As2Se2S(0001) slab (R-3m), outermost layer Se, subsurface As by r2SCAN+rVV10 → calculated forbidden gap width at the crystal surface 0.61 eV
δ′-SrSiO3(001) slab, outermost layer O, subsurface SrO by DFT-r2SCAN → calculated forbidden gap width at the crystal surface 4.38 eV
Ba2BiSbO6(20-1) slab (C2/m), outermost layer half a plane of Bi, subsurface BaO2 by DFT-r2SCAN → calculated forbidden gap width at the crystal surface 2.11 eV
La6IrO12(11-20) slab (R-3), outermost layer La, subsurface O by DFT-r2SCAN → calculated forbidden gap width at the crystal surface 0.93 eV
BaCr2(P2O7)2(001) slab (P-1), outermost layer O, subsurface PO by r2SCAN+U → calculated forbidden gap width at the crystal surface 2.11 eV
Ag2SiO3(011) slab (P2_12_12_1), outermost layer Ag, subsurface half a plane of Ag and O by DFT-r2SCAN → calculated forbidden gap width at the crystal surface 0.70 eV
MgRuO4(010) slab (P2/c), outermost layer 4 O, subsurface 2 Ru by DFT-r2SCAN → calculated forbidden gap width at the crystal surface 0.00 eV
SiB3(011) slab (Imma), outermost layer 2 B, subsurface SiB3 by DFT-r2SCAN → calculated forbidden gap width at the crystal surface 0.00 eV
Ba2P2TeO9(011) slab (P-1), outermost layer O, subsurface O and Te by DFT-r2SCAN → calculated forbidden gap width at the crystal surface 3.79 eV
ordered SrSe0.25S0.75(31-1) slab (C2/m), outermost layer Sr4SeS3, subsurface Sr4SeS3 by r2SCAN+rVV10 → calculated forbidden gap width at the crystal surface 2.72 eV
InGa2AlO6 (C2/c), (110) surface, ending in O over In by DFT-r2SCAN → calculated forbidden gap width at the crystal surface 2.58 eV
Sr4Hf3O10(100) slab (I4/mmm), outermost layer Sr4Hf3O10, subsurface Sr4Hf3O10 by DFT-r2SCAN → calculated forbidden gap width at the crystal surface 3.27 eV
C12H8Hg2I4N6 (P-1), (100) surface, ending in I over H, CH, CH, C, N and Hg by r2SCAN+rVV10 → calculated forbidden gap width at the crystal surface 1.20 eV
Fe2TiO5(110) slab (Cmcm), outermost layer 2 O, subsurface O by r2SCAN+U → calculated forbidden gap width at the crystal surface 2.38 eV
Pb3O(OH)2I2(100) slab (C2/m), outermost layer I, subsurface Pb by DFT-r2SCAN → calculated forbidden gap width at the crystal surface 2.56 eV
AgHfO(PO4) (C2/c), (100) facet, outermost layer O, subsurface O and AgHfOP by DFT-r2SCAN → calculated forbidden gap width at the crystal surface 3.14 eV
monoclinic CaGa2O4(100) slab, outermost layer half a plane of Ca, subsurface O by DFT-r2SCAN → calculated forbidden gap width at the crystal surface 3.27 eV
β-MoSi2(10-11) slab (P6_222), outermost layer half a plane of Si, subsurface Si by DFT-r2SCAN → calculated forbidden gap width at the crystal surface 0.00 eV
BiAs3S6(10-1) slab (P2_1/m), outermost layer As, subsurface S by r2SCAN+rVV10 → calculated forbidden gap width at the crystal surface 0.81 eV
CsCeF5(10-1) slab (P2_1/c), outermost layer F (out of 3 F), subsurface F, half a plane of F, 2 F, F, CsCeF3, Cs2Ce2F2, CsCeF3, F, 2 F and 3 F by DFT-r2SCAN → calculated forbidden gap width at the crystal surface 2.74 eV
ordered Cd0.75Zn0.25O(010) slab (Pmn2_1), outermost layer Cd2O2, subsurface CdZnO by DFT-r2SCAN → calculated forbidden gap width at the crystal surface 0.10 eV
Ni3Mo2O8(TeO3) (C2/m), (11-1) surface, ending in O over NiO, O and NiO2 by r2SCAN+U → calculated forbidden gap width at the crystal surface 2.96 eV
CaAl2Se2S2(011) slab (Cccm), outermost layer SeS, subsurface Al by DFT-r2SCAN → calculated forbidden gap width at the crystal surface 3.77 eV
AgTaF6(102) slab (P4_2/mcm), outermost layer F, subsurface F and F by DFT-r2SCAN → calculated forbidden gap width at the crystal surface 3.96 eV
MgP2O6 (C2/c), (100) surface, ending in 2 O over P and O by DFT-r2SCAN → calculated forbidden gap width at the crystal surface 4.26 eV
K4Ru2OCl10 (I4/mmm), (101) surface, ending in half a plane of K over 2 Cl by r2SCAN+rVV10 → calculated forbidden gap width at the crystal surface 0.50 eV
Magnéli phase Ti6O11(010) slab, outermost layer O, subsurface TiO by r2SCAN+U → calculated forbidden gap width at the crystal surface 0.50 eV
CrCoSi(101) slab (Pnma), outermost layer CrSi, subsurface Cr by DFT-r2SCAN → calculated forbidden gap width at the crystal surface 0.00 eV
delafossite YbAgO2(01-15) slab, outermost layer half a plane of Ag, subsurface O by DFT-r2SCAN → calculated forbidden gap width at the crystal surface 0.49 eV